Calculated properties

- tetragonal CeMn₂Si₂ (I4/mmm): r2SCAN density 5.78 g/cm³, energy above competing phases -75 meV/atom, cohesive energy 4.56 eV/atom, states at Fermi level 1.10 per eV per atom
- tetragonal AuCsHg (P4/nmm): r2SCAN density 8.28 g/cm³, cohesive energy 1.82 eV/atom
- tetragonal F₄MoRb (P4/mbm): r2SCAN density 4.15 g/cm³, cohesive energy 4.42 eV/atom
- perovskite MnVO3 (Pnma): r2SCAN density 5.21 g/cm³, cohesive energy 5.64 eV/atom, states at Fermi level 0.26 per eV per atom
- Hf6Pt2As (P-62m): r2SCAN density 14.48 g/cm³, energy above competing phases 101 meV/atom, cohesive energy 6.59 eV/atom, states at Fermi level 0.89 per eV per atom
- triclinic CoFe₃Mn₂O₈ (P-1): r2SCAN density 5.23 g/cm³, energy above competing phases -4 meV/atom, cohesive energy 5.17 eV/atom, states at Fermi level 0.10 per eV per atom
- tetragonal silicon(IV) oxide (I-4m2): r2SCAN density 2.09 g/cm³, cohesive energy 6.46 eV/atom [experiment: SiO2 (amorphous, fused quartz): density = 2200 kg/m³ (298 K); SiO2 (phase not stated): cohesive energy = 433 kcal/mol, or 6.26 eV per atom]
- orthorhombic LaO₆OsTi (Cmm2): r2SCAN density 6.74 g/cm³, energy above competing phases 19 meV/atom, cohesive energy 6.38 eV/atom
- hexagonal C₂LiMoSc₂ (P-6m2): r2SCAN density 3.91 g/cm³, energy above competing phases 80 meV/atom, states at Fermi level 0.34 per eV per atom
- tetragonal HfN₂Sr (P4/nmm): PBE density 7.21 g/cm³, cohesive energy 6.01 eV/atom
- tetragonal ordered Rb₀.₅Na₀.₅InTe₂ (P4/mcc): r2SCAN+rVV10 density 5.30 g/cm³, cohesive energy 2.97 eV/atom
- monoclinic Pt₂Rb₃S₁₀Sc₃ (Cm): r2SCAN+rVV10 density 4.10 g/cm³, energy above competing phases 40 meV/atom, cohesive energy 4.69 eV/atom
- hexagonal Li₁₁N₃O₃Sr₂ (P-6m2): r2SCAN density 2.90 g/cm³, cohesive energy 3.48 eV/atom
- monoclinic Mn₉O₁₀ (Cm): r2SCAN+U density 4.53 g/cm³
- orthorhombic Ir₆Mn₆V (Cmmm): r2SCAN density 14.02 g/cm³, energy above competing phases 65 meV/atom, cohesive energy 5.55 eV/atom, states at Fermi level 0.44 per eV per atom
- orthorhombic CrPZr (Pnma): r2SCAN density 6.27 g/cm³, energy above competing phases 21 meV/atom, cohesive energy 5.20 eV/atom, states at Fermi level 0.26 per eV per atom